{"formula": "ScCoPdAl", "sg": "F-43m, No. 216", "case": "(1 1 0) surface plane, 4.3 Å slab", "xc": "r2SCAN", "electronic DOS in a window of about ±0.2 eV centered on the Fermi energy [states/eV per atom]": 0.569, "spin polarization P close to the Fermi level [%]": -26.32, "maximum atom-resolved spin moment [μB]": 1.053}
{"formula": "ScZrP2", "sg": "R-3m, No. 166", "case": "(11-20) surface plane, 3.7 Å slab", "xc": "r2SCAN+SOC", "remark": "doubtful", "electronic DOS in a window of about ±0.2 eV centered on the Fermi energy [states/eV per atom]": 0.491}
{"formula": "Pd2AgCu3", "case": "(101) slab, ~8 Å thick ({310} of the parent cubic lattice)", "xc": "HISS", "electronic DOS in a window of about ±0.2 eV centered on the Fermi energy [states/eV per atom]": 0.187}
{"formula": "Ba2MgAu", "case": "(110) slab, thickness t ≈ 8 Å (ordered-cell indices), Ni substitution at the outermost Au sites", "xc": "r2SCAN", "electronic DOS in a window of about ±0.2 eV centered on the Fermi energy [states/eV per atom]": 1.022}
{"formula": "Y3IrAu2In3", "sg": "P-62m", "case": "(10-10) surface, 6.6 Å film", "xc": "PBEsol", "electronic DOS in a window of about ±0.2 eV centered on the Fermi energy [states/eV per atom]": 0.968}
{"formula": "CaMnSb2", "sg": "P4/nmm, No. 129", "case": "(1 0 1) surface plane, 4.0 Å slab", "xc": "PBEsol", "remark": "not the ground state", "electronic DOS in a window of about ±0.2 eV centered on the Fermi energy [states/eV per atom]": 0.491, "maximum atom-resolved spin moment [μB]": 3.358}
{"formula": "HfZr4Ag", "sg": "P4/mmm, No. 123", "case": "(1 1 0) surface plane, 6.6 Å slab", "xc": "PBEsol", "electronic DOS in a window of about ±0.2 eV centered on the Fermi energy [states/eV per atom]": 1.596}
{"formula": "PdNi2Al3", "sg": "P4/mmm, No. 123", "case": "(1 0 1) surface plane, 5.5 Å slab", "xc": "HISS", "electronic DOS in a window of about ±0.2 eV centered on the Fermi energy [states/eV per atom]": 0.410}
{"formula": "MgLaCuGa2", "sg": "I-4m2, No. 119", "case": "(1 0 0) surface plane, 6.4 Å slab", "xc": "r2SCAN+SOC", "electronic DOS in a window of about ±0.2 eV centered on the Fermi energy [states/eV per atom]": 0.653}
{"formula": "Ni2CuAl", "sg": "Pmmm, No. 47", "xc": "optPBE-vdW", "electronic DOS in a window of about ±0.2 eV centered on the Fermi energy [states/eV per atom]": 0.367, "mean Fermi speed [10⁵ m/s]": 5.650, "arithmetic mean of the Voigt and Reuss shear moduli [GPa]": 61.64, "VRH-averaged elastic modulus E [GPa]": 163.6, "νH": 0.327, "longitudinal sound velocity vl (polycrystalline) [km/s]": 5.723}
{"formula": "NbNiAs", "sg": "Pnma", "case": "(100) surface, 6.2 Å film", "xc": "HSE06", "electronic DOS in a window of about ±0.2 eV centered on the Fermi energy [states/eV per atom]": 0.378}
{"formula": "ScRuIn", "case": "(10-10) slab, thickness t ≈ 11 Å (ordered-cell indices), Cd substitution at the outermost In sites", "xc": "HSE03", "electronic DOS in a window of about ±0.2 eV centered on the Fermi energy [states/eV per atom]": 0.571}
{"formula": "Ba2PdCuP2", "sg": "P-6m2, No. 187", "case": "(11-20) surface plane, 8.3 Å slab", "xc": "GAM", "electronic DOS in a window of about ±0.2 eV centered on the Fermi energy [states/eV per atom]": 0.560}
{"formula": "Sc4BBi2", "sg": "I4/mmm, No. 139", "case": "(0 0 1) surface plane, 15.0 Å slab", "xc": "HSE06", "electronic DOS in a window of about ±0.2 eV centered on the Fermi energy [states/eV per atom]": 0.634}
{"formula": "FePt3Ga", "sg": "C2/c, No. 15", "case": "(0 1 0) surface plane, 21.7 Å slab", "xc": "r2SCAN", "electronic DOS in a window of about ±0.2 eV centered on the Fermi energy [states/eV per atom]": 0.528, "spin polarization P close to the Fermi level [%]": -37.30, "maximum atom-resolved spin moment [μB]": 3.454}
{"formula": "LaSc5Zn4", "sg": "P4/mmm", "case": "(101) surface, 13.1 Å film", "xc": "HSE06", "electronic DOS in a window of about ±0.2 eV centered on the Fermi energy [states/eV per atom]": 0.720}
{"formula": "CaLa2Te3", "sg": "P-3m1", "case": "(10-10) surface, 11.7 Å film", "xc": "r2SCAN+SOC", "electronic DOS in a window of about ±0.2 eV centered on the Fermi energy [states/eV per atom]": 0.786}
{"formula": "TiSnSe2Te2", "sg": "P2/m", "case": "sheet, 1 layer", "xc": "r2SCAN+rVV10", "remark": "doubtful: the k-mesh, or the interpolation on it, may be too coarse", "electronic DOS in a window of about ±0.2 eV centered on the Fermi energy [states/eV per atom]": 0.253}
{"formula": "C40 TaSi2", "case": "(11-20) surface plane, 5.6 Å slab", "xc": "PBEsol", "electronic DOS in a window of about ±0.2 eV centered on the Fermi energy [states/eV per atom]": 0.638}
{"formula": "CoSn8", "sg": "P-62m, No. 189", "case": "(10-10) surface plane, 13.9 Å slab", "xc": "r2SCAN", "electronic DOS in a window of about ±0.2 eV centered on the Fermi energy [states/eV per atom]": 0.547}
{"formula": "BaPtAl2", "sg": "R3m", "xc": "rev-vdW-DF2", "electronic DOS in a window of about ±0.2 eV centered on the Fermi energy [states/eV per atom]": 0.729, "mean Fermi speed [10⁵ m/s]": 3.539}
{"formula": "HfNiGe", "sg": "Pnma, No. 62", "case": "(1 0 0) surface plane, 12.9 Å slab", "xc": "PBEsol", "electronic DOS in a window of about ±0.2 eV centered on the Fermi energy [states/eV per atom]": 0.470}
{"formula": "Hf2N", "sg": "P-3m1, No. 164", "case": "(11-20) surface plane, 14.4 Å slab", "xc": "optB86b-vdW", "electronic DOS in a window of about ±0.2 eV centered on the Fermi energy [states/eV per atom]": 0.725}
{"formula": "Ba2Cu4Zn5", "sg": "C2/m", "case": "(100) surface, 10.2 Å film", "xc": "PBEsol", "electronic DOS in a window of about ±0.2 eV centered on the Fermi energy [states/eV per atom]": 0.455}
{"formula": "YScIrZn", "sg": "F-43m, No. 216", "case": "(1 1 0) surface plane, 9.5 Å slab", "xc": "r2SCAN+SOC", "electronic DOS in a window of about ±0.2 eV centered on the Fermi energy [states/eV per atom]": 0.757}
{"formula": "Sc2InSe", "sg": "P63/mmc, No. 194", "case": "(11-20) surface plane, 3.6 Å slab", "xc": "r2SCAN", "electronic DOS in a window of about ±0.2 eV centered on the Fermi energy [states/eV per atom]": 0.969}
{"formula": "Pt2NiCu3", "case": "(001) slab, thickness t ≈ 11 Å (ordered-cell indices), Ru substitution at the outermost Cu sites", "xc": "r2SCAN", "electronic DOS in a window of about ±0.2 eV centered on the Fermi energy [states/eV per atom]": 0.746, "spin polarization P close to the Fermi level [%]": -35.17, "maximum atom-resolved spin moment [μB]": 2.094}
{"formula": "BaMgAu2Ga", "sg": "I-4m2, No. 119", "case": "(1 0 0) surface plane, 6.6 Å slab", "xc": "vdW-DF-C09", "remark": "doubtful", "electronic DOS in a window of about ±0.2 eV centered on the Fermi energy [states/eV per atom]": 0.444}
{"formula": "ScPd2In7", "sg": "I4/mmm, No. 139", "case": "(1 0 0) surface plane, 4.5 Å slab", "xc": "HSE06", "electronic DOS in a window of about ±0.2 eV centered on the Fermi energy [states/eV per atom]": 0.550}
{"formula": "Mg3Pd", "sg": "P63/mmc, No. 194", "case": "(11-20) surface plane, 6.9 Å slab", "xc": "r2SCAN+SOC", "electronic DOS in a window of about ±0.2 eV centered on the Fermi energy [states/eV per atom]": 0.450}
{"formula": "Pd2PtSn2", "sg": "Cmc21, No. 36", "xc": "r2SCAN", "electronic DOS in a window of about ±0.2 eV centered on the Fermi energy [states/eV per atom]": 0.321}
{"formula": "AuAgSb", "sg": "F-43m", "case": "(110) surface, 18.2 Å film", "xc": "optB88-vdW", "electronic DOS in a window of about ±0.2 eV centered on the Fermi energy [states/eV per atom]": 0.395}